DFT results

We ran rev-vdW-DF2 on decomposition of adsorbed RuO(C2H5)F3 to adsorbed RuOF3 and adsorbed C2H5 on the Ru(0001) surface (remark: this method missed its lab check; further bonds break past the saddle) and found that its intrinsic activation energy of the surface step, from the adsorbed reactant is 0.58 eV. When the reaction MoCp(CO)* → Mo(Cp)* + CO* on Mo(110) is calculated with r2SCAN+rVV10//rev-vdW-DF2 (remark: the same calculation in rev-vdW-DF2 missed its lab check; close to its periodic image, so may depend on the cell's size), the intrinsic activation energy of the surface step, from the adsorbed reactant is 1.15 eV.